First-principles data

thermal ALD of Mo3Si on Si-terminated Mo3Si(110) from MoCl5, then Si2Cl6, then H2, doses: 10 Pa for 2 s then 100 Pa for 10 s then 100 Pa for 10 s, with 5 s purges; a mean-field microkinetic model on rev-vdW-DF2 (worse than guessing on published processes) (remark: this model missed its lab check; some by-products' volatility is assumed; no growth of Mo3Si; that may be false, as this functional puts deposition too far uphill); net Mo GPC at 100 °C 0.00 atoms/nm²; net Si GPC at 100 °C 0.00 atoms/nm²
thermal atomic layer deposition of Mo on Mo(110) from MoOF4 and CH3OH, with MoOF4 dosed first, doses: 10 Pa for 2 s then 100 Pa for 10 s, with 5 s purges; a mean-field microkinetic model on RPBE//rev-vdW-DF2 (worse than guessing on published processes) (remark: this model missed its lab check; saturation is unsure, as dense layers rebuild the surface; no growth of Mo; that may be false, as this functional puts deposition too far uphill); net Mo GPC at 100 °C 0.00 atoms/nm²; net Mo GPC at 200 °C 0.00 atoms/nm²; net Mo GPC at 300 °C 0.00 atoms/nm²
thermal ALD of MoSi2 on Si-terminated tetragonal MoSi2(112) using MoBr4, SiHCl3 and H2 in sequence, doses: 10 Pa for 2 s then 100 Pa for 10 s then 100 Pa for 10 s, with 5 s purges; a mean-field microkinetic model on rev-vdW-DF2 (worse than guessing on published processes) (remark: this model missed its lab check; growth from the precursor alone may be false; self-limited growth, off the film's composition); net Mo GPC at 400 °C 0.86 atoms/nm²; net Si GPC at 400 °C 0.020 atoms/nm²